A Ga atom (neighbours O at 1.77, 1.80, 1.87 and 1.88 Å; nearest metal In at 2.94 Å; 2.42 Å from the defect) at interstitial H (charge +1; as a hydroxyl; nearest metals Ga at 2.4 Å, Ga at 2.6 Å, In at 2.7 Å, In at 2.8 Å and Ga at 2.9 Å) in InGaZnO₄ (amorphous, quench rate = 270 K/ps) was studied in HSE06 ΔSCF on r²SCAN geometries (remark: not checked against measurements; a learned potential made the glass; without the cell's charged background, about 0.2 eV higher per unit of positive charge), where its Ga 2p XPS binding energy shift vs. the mean over Ga atoms in the defect-free film equals 0.37 eV.
The complex formed by interstitial H and a Ga vacancy (Hᵢ–V_Ga) in GaN (charge -2, atom: Ga with 4 N at 1.86 to 2.00 Å, 3.1 Å from the defect) was studied in r²SCAN ΔSCF (remark: such values missed their lab check, which had only other elements), where its ΔE_B(Ga 2p) relative to the perfect crystal equals -1.10 eV, its initial-state term of ΔE_B(Ga 2p) (defective minus perfect crystal) equals -1.10 eV and its ΔE_B(Ga 2p) due to final-state effects (vs. the pristine host) equals 0.00 eV.
A Ga atom (with a share of the trapped electrons; neighbours O at 1.82, 1.86 and 1.91 Å; nearest metal In at 2.71 Å; 1.48 Å from the defect) at an O vacancy (charge 0; the missing O was bonded to 1 In, 1 Ga and 2 Zn; nearest metals Ga at 1.5 Å, In at 2.0 Å, Zn at 2.1 Å, Zn at 2.8 Å and Zn at 2.9 Å) in amorphous oxide with a metal composition of In:Ga:Zn = 5:1:6 was studied in r²SCAN ΔSCF (remark: not checked against measurements; a learned potential made the glass), where its Ga 2p XPS binding energy shift vs. the mean over Ga atoms in the defect-free film equals -0.55 eV.
Within LAK ΔSCF on r²SCAN geometries, a Ga atom (neighbours O at 1.79, 1.85, 1.90 and 1.93 Å; nearest metal Ga at 2.71 Å; 3.42 Å from the defect) at an O vacancy (charge +2; the missing O was bonded to 3 Ga; nearest metals Ga at 1.8 Å, Ga at 2.2 Å, Ga at 2.4 Å, Ga at 2.4 Å and Ga at 3.2 Å) in Ga₂O₃ (amorphous) (remark: not checked against measurements; a learned potential made the glass; includes a lasting rearrangement of the glass; without the cell's charged background, about 0.2 eV higher per unit of positive charge) is found to have a Ga 2p XPS binding energy shift vs. the mean over Ga atoms in the defect-free film of 0.37 eV.
A Ga atom (with a share of the trapped electrons; neighbours O at 1.90, 1.93 and 2.14 Å; nearest metal Ga at 2.55 Å; 1.46 Å from the defect) at an O vacancy (charge 0; the missing O was bonded to 2 Ga and 1 Zn; nearest metals Ga at 1.5 Å, Ga at 1.8 Å, Ga at 3.2 Å, Zn at 3.3 Å and Zn at 3.4 Å) in amorphous oxide with a metal composition of In:Ga:Zn = 1:1:2 was studied in HSE06 ΔSCF on r²SCAN geometries (remark: not checked against measurements; a learned potential made the glass; includes a lasting rearrangement of the glass), where its Ga 2p XPS binding energy shift vs. the mean over Ga atoms in the defect-free film equals -0.06 eV.
A B atom occupying a Ga lattice site (B_Ga) in GaAs (charge 0, atom: Ga with 4 As at 2.45 to 2.49 Å, 3.9 Å from the defect) was studied in r²SCAN ΔSCF (remark: such values missed their lab check, which had only other elements; one k-point can split like atoms by about 0.3 eV), where its ΔE_B(Ga 2p) relative to the perfect crystal equals 0.01 eV, its initial-state term of ΔE_B(Ga 2p) (defective minus perfect crystal) equals 0.02 eV and its ΔE_B(Ga 2p) due to final-state effects (vs. the pristine host) equals -0.01 eV.
Within HSE06 ΔSCF on r²SCAN geometries, a Ga atom (neighbours O at 1.84, 1.89, 2.03 and 2.13 Å; H at 1.62 Å; nearest metal Zn at 2.83 Å; 1.62 Å from the defect) at an O vacancy holding one H (charge +1; as H on metal; the missing O was bonded to 3 Ga and 1 Zn; nearest metals Ga at 1.8 Å, Ga at 2.2 Å, Ga at 2.3 Å, Zn at 2.3 Å and Ga at 2.9 Å) in amorphous oxide with a metal composition of In:Ga:Zn = 1:3:2 (remark: not checked against measurements; a learned potential made the glass; without the cell's charged background, about 0.2 eV higher per unit of positive charge) is found to have a Ga 2p XPS binding energy shift vs. the mean over Ga atoms in the defect-free film of 0.12 eV.
Within r²SCAN ΔSCF, a Ga atom (neighbours O at 1.82, 1.91, 1.95, 1.95 and 2.25 Å; nearest metal Zn at 2.98 Å) in amorphous In-Ga-Zn oxide (In:Ga:Zn = 2:1:2) (defect-free, quenched sample 2) (remark: not checked against measurements; a learned potential made the glass) is found to have a Ga 2p XPS binding energy shift vs. the mean over Ga atoms in the defect-free film of 0.09 eV.
The mean line of the regular Ga atoms inside the In0.5Ga0.5P in a stack of coherently strained In₀.₅Ga₀.₅P on GaAs(001) was studied in r²SCAN ΔSCF on HSE06 geometries (remark: one small model of the interface; the alloy is an ordered stand-in; includes this model's interface dipole), where its ΔBE(Ga 2p) vs. the GaAs interior mean equals 0.16 eV.
Within r²SCAN ΔSCF, Si on Ga's site in CuAu-I ordered InGaAs2 (space group P-4m2) (In and Ga in alternate (001) planes (the real alloy is mostly random), charge +1, atom: Ga with 4 As at 2.47 to 2.53 Å, 4.1 Å from the defect) (remark: such values missed their lab check, which had only other elements; one k-point can split like atoms by about 0.3 eV) is found to have a ΔE_B(Ga 2p) relative to the perfect crystal of 0.26 eV, an initial-state term of ΔE_B(Ga 2p) (defective minus perfect crystal) of 0.27 eV and a ΔE_B(Ga 2p) due to final-state effects (vs. the pristine host) of -0.01 eV.
Within HSE06 ΔSCF on r²SCAN geometries, a Ga atom (neighbours O at 1.80, 1.81 and 1.87 Å; H at 1.65 Å; nearest metal Zn at 2.64 Å; 1.65 Å from the defect) at an O vacancy holding one H (charge +1; as H on metal; the missing O was bonded to 2 Ga and 2 Zn; nearest metals Ga at 1.9 Å, Zn at 2.1 Å, Zn at 2.5 Å, Ga at 3.0 Å and Zn at 3.1 Å) in amorphous oxide with a metal composition of In:Ga:Zn = 1:3:6 (remark: not checked against measurements; a learned potential made the glass; without the cell's charged background, about 0.2 eV higher per unit of positive charge) is found to have a Ga 2p XPS binding energy shift vs. the mean over Ga atoms in the defect-free film of -0.20 eV.
Within LAK ΔSCF on r²SCAN geometries, a Ga atom (with a share of the trapped electrons; neighbours O at 1.83, 1.87 and 1.90 Å; nearest metal Ga at 2.59 Å; 1.48 Å from the defect) at an O vacancy (charge 0; the missing O was bonded to 1 In and 2 Ga; nearest metals Ga at 1.5 Å, Ga at 1.5 Å, In at 2.3 Å, Ga at 2.7 Å and Ga at 3.5 Å) in amorphous oxide with a metal composition of In:Ga:Zn = 2:3:1 (remark: not checked against measurements; a learned potential made the glass) is found to have a Ga 2p XPS binding energy shift vs. the mean over Ga atoms in the defect-free film of -0.40 eV.
A Ga atom (neighbours O at 1.86, 1.87, 1.91, 1.92 and 2.18 Å; nearest metal Zn at 2.85 Å; 2.5 Å from the defect) at interstitial H (charge +1; as a hydroxyl; nearest metals Zn at 2.4 Å, Ga at 2.5 Å, In at 2.6 Å, In at 2.7 Å and In at 2.7 Å) in amorphous In-Ga-Zn oxide (In:Ga:Zn = 2:1:1) was studied in r²SCAN ΔSCF (remark: not checked against measurements; a learned potential made the glass; without the cell's charged background, about 0.2 eV higher per unit of positive charge), where its Ga 2p XPS binding energy shift vs. the mean over Ga atoms in the defect-free film equals 0.07 eV.
Within r²SCAN ΔSCF, a Ga atom (neighbours O at 1.84, 1.86 and 1.89 Å; H at 1.52 Å; nearest metal In at 3.05 Å; 1.52 Å from the defect) at an O vacancy holding one H (charge -1; as H on metal; the missing O was bonded to 2 In and 2 Ga; nearest metals In at 1.5 Å, Zn at 1.7 Å, In at 2.3 Å, Ga at 2.8 Å and Ga at 3.7 Å) in amorphous oxide with a metal composition of In:Ga:Zn = 4:2:3 (remark: not checked against measurements; a learned potential made the glass; metals trap two of the electrons, and in HSE06 such forms are almost never as stable as charge +1; without the cell's charged background, about 0.2 eV higher per unit of positive charge) is found to have a Ga 2p XPS binding energy shift vs. the mean over Ga atoms in the defect-free film of -0.08 eV.
A Ga atom (with a share of the trapped electrons; neighbours O at 1.90, 1.91 and 1.99 Å; nearest metal In at 2.60 Å; 4.14 Å from the defect) at interstitial H (charge -1; as a hydroxyl; nearest metals In at 2.4 Å, In at 2.5 Å, In at 2.6 Å, Ga at 2.8 Å and In at 3.1 Å) in amorphous ternary oxide containing indium and gallium in a mole ratio of 2 to 1 was studied in HSE06 ΔSCF on r²SCAN geometries (remark: not checked against measurements; a learned potential made the glass; the structure isn't a minimum in HSE06; it may ionize in a larger cell; metals trap two of the electrons, and in HSE06 such forms are almost never as stable as charge +1; without the cell's charged background, about 0.2 eV higher per unit of positive charge), where its Ga 2p XPS binding energy shift vs. the mean over Ga atoms in the defect-free film equals -0.84 eV.
A Ga atom (bonded to 3 N at 1.94 Å; 2.0 Å from the defect's centre; 6.0 Å into the Al0.25Ga0.75N from the interface at the Ga face (0001) of Al0.25Ga0.75N) at an N vacancy (charge +1; 6.1 Å into the Al0.25Ga0.75N from the interface at the N face (000-1) of Al0.25Ga0.75N) in a stack of Al2O3 on Al0.25Ga0.75N(0001) was studied in HSE06 ΔSCF (remark: atoms' shifts narrowly missed their lab check; one small model of the interface; the glass has partly ordered), where its change in the same atom's Ga 2p binding energy on introducing the defect equals 0.60 eV.
A Ga atom (bonded to 4 N at 1.94 to 1.95 Å; 6.1 Å into the GaN from the interface at the Ga face (0001) of GaN) in a stack of HfO2 on GaN(0001) was studied in r²SCAN ΔSCF on HSE06 geometries (remark: atoms' shifts narrowly missed their lab check; one small model of the interface), where its ΔBE(Ga 2p) vs. the GaN interior mean equals 0.00 eV.
Within r²SCAN ΔSCF, a Ga atom (neighbours O at 1.80, 1.90, 1.90, 1.97 and 2.00 Å; nearest metal Ga at 2.87 Å; 2.33 Å from the defect) at interstitial H (charge +1; as a hydroxyl; nearest metals Ga at 2.3 Å, Ga at 2.5 Å, Ga at 2.5 Å, In at 2.6 Å and Zn at 3.0 Å) in amorphous oxide with a metal composition of In:Ga:Zn = 2:2:1 (remark: not checked against measurements; a learned potential made the glass; without the cell's charged background, about 0.2 eV higher per unit of positive charge) is found to have a Ga 2p XPS binding energy shift vs. the mean over Ga atoms in the defect-free film of 0.16 eV.
A Ga atom (bonded to 4 As at 2.49 Å; 8.1 Å into the In0.5Ga0.5As from the interface) in a stack of coherently strained In₀.₅Al₀.₅As on In₀.₅Ga₀.₅As(001) was studied in HSE06 ΔSCF (remark: atoms' shifts narrowly missed their lab check; one small model of the interface; the alloy is an ordered stand-in), where its ΔBE(Ga 2p) vs. the In₀.₅Ga₀.₅As interior mean equals 0.00 eV.
Within LAK ΔSCF on r²SCAN geometries, a Ga atom (with a share of the trapped electrons; neighbours O at 1.85, 1.88 and 1.90 Å; nearest metal In at 2.55 Å; 1.7 Å from the defect) at an O vacancy (charge 0; the missing O was bonded to 1 In, 1 Ga and 2 Zn; nearest metals Ga at 1.7 Å, In at 1.9 Å, Zn at 2.4 Å, Zn at 2.9 Å and Zn at 2.9 Å) in amorphous In-Ga-Zn oxide (In:Ga:Zn = 3:1:2) (remark: not checked against measurements; a learned potential made the glass; includes a lasting rearrangement of the glass) is found to have a Ga 2p XPS binding energy shift vs. the mean over Ga atoms in the defect-free film of -0.25 eV.
A Ga atom (bonded to 3 N at 1.86 to 1.87 Å; 2.4 Å from the defect's centre; 1.7 Å into the GaN from the interface at the N face (000-1) of GaN) at an N vacancy (charge +3; 0.9 Å into the GaN from the interface at the N face (000-1) of GaN) in a stack of coherently strained Al₀.₂₅Ga₀.₇₅N on GaN(0001) was studied in HSE06 ΔSCF (remark: atoms' shifts narrowly missed their lab check; one small model of the interface; the alloy is an ordered stand-in), where its change in the same atom's Ga 2p binding energy on introducing the defect equals 1.92 eV.
Within HSE06 ΔSCF, a Ga atom (bonded to 1 H at 1.54 Å and 3 O at 1.81 to 1.87 Å; bonded to the added H; 2.8 Å into the amorphous SiO2 from the interface at the N face (000-1) of GaN) at interstitial H (charge -1; 4.0 Å into the amorphous SiO2 from the interface at the N face (000-1) of GaN) in a stack of SiO₂/GaN stack with interfaces on the polar GaN faces (remark: atoms' shifts narrowly missed their lab check; one small model of the interface; atoms move off their sites; includes this model's interface dipole) is found to have a Ga 2p binding energy minus its average over interior sites of the GaN without the defect of -1.24 eV.
A Ga atom (neighbours O at 1.85, 1.87 and 1.89 Å; H at 1.54 Å; nearest metal Ga at 3.02 Å; 1.54 Å from the defect) at interstitial H (charge -1; as H on metal; nearest metals Ga at 1.5 Å, Ga at 1.8 Å, Ga at 3.0 Å, Ga at 3.1 Å and Ga at 3.2 Å) in amorphous ternary oxide containing gallium and zinc in a mole ratio of 5 to 1 was studied in LAK ΔSCF on r²SCAN geometries (remark: not checked against measurements; a learned potential made the glass; usually not the lowest form at this charge; without the cell's charged background, about 0.2 eV higher per unit of positive charge), where its Ga 2p XPS binding energy shift vs. the mean over Ga atoms in the defect-free film equals -0.21 eV.
Within LAK ΔSCF on r²SCAN geometries, a Ga atom (neighbours O at 1.88, 1.93, 1.96 and 2.02 Å; H at 1.60 Å; nearest metal Ga at 2.80 Å; 1.6 Å from the defect) at an O vacancy holding one H (charge -1; as H on metal; the missing O was bonded to 1 In and 2 Ga; nearest metals In at 1.6 Å, Ga at 1.7 Å, Ga at 2.0 Å, Zn at 3.4 Å and In at 3.8 Å) in amorphous oxide with a metal composition of In:Ga:Zn = 1:2:1 (remark: not checked against measurements; a learned potential made the glass; metals trap two of the electrons, and in HSE06 such forms are almost never as stable as charge +1; without the cell's charged background, about 0.2 eV higher per unit of positive charge) is found to have a Ga 2p XPS binding energy shift vs. the mean over Ga atoms in the defect-free film of -0.44 eV.